Computed values

HSE06 gives GdScCu4 [No. 53] (2 + 2 superlattice) an enthalpy of formation of -0.18 eV/atom.